- La3CuO6, (110) film, about 10 Å thick (on the ordered crystal's own axes), with S for the outermost O: DFT (LDA) electron affinity (EA) 5.32 eV
- 2H-WTe2 [P63/mmc, No. 194], sheet, 3 ML: DFT (LDA) electron affinity (EA) 3.94 eV
- TlLaI, sheet: DFT (r2SCAN) electron affinity (EA) 3.50 eV
- PdNa2H4 [I4/mmm, No. 139], (100) surface plane, film 13.1 angstroms in thickness: DFT-PBEsol electron affinity (EA) 3.54 eV
- BiAlCa2O6 [P21/c, No. 14], (010) surface plane, film 8.4 angstroms in thickness: hybrid DFT (HSE06) electron affinity (EA) 4.80 eV
- PdSrTe [I41md, No. 109], (110) surface plane, film 4.7 angstroms in thickness: SCAN+rVV10 electron affinity (EA) 3.25 eV
- Al2BaTe4 [P4/nbm, No. 125], (100) surface plane, film 4.2 angstroms in thickness: BEEF-vdW electron affinity (EA) 3.42 eV
- GeI2 [P-3m1], sheet, 4 layers: DFT (LDA) electron affinity (EA) 3.89 eV
- CaI2 [R-3m, No. 166], sheet, 1 layer thick: HLE17 electron affinity (EA) 3.79 eV
- GaBaLiP2 [C2/m, No. 12], (110) surface plane, film 7.6 angstroms in thickness: GAM electron affinity (EA) 2.98 eV
- ordered In0.2Al0.8Sb [I-4, No. 82], (100) surface plane, film 19.7 angstroms in thickness: HISS+SOC electron affinity (EA) 4.18 eV
- Ge8SeS3Te4, sheet: DFT (r2SCAN) (remark: doubtful) electron affinity (EA) 3.53 eV